1. α-AlF$_3$(01$\bar{1}$2) + 1 AlF$_3$, added Al atom (originally bonded to 5 F) carrying 2 NH2 (the surface has 2 F fewer), in-plane supercell area: 1.92 nm2: r²SCAN+rVV10 Bader charge of the Al atom 2.59 e, total Bader charge of the ligands -1.55 e, outward displacement of the Al atom 0.08 Å, length of the Al atom's shortest bond to the surface 1.90 Å, number of the Al atom's remaining bonds to the surface 2
2. orthorhombic PbZrO$_3$, Al substitutional on Pb, 4h Wyckoff site, 8 O neighbours, mean distance 2.73 Å: r2SCAN Bader charge of the Al atom (defect charge -1) 2.55 e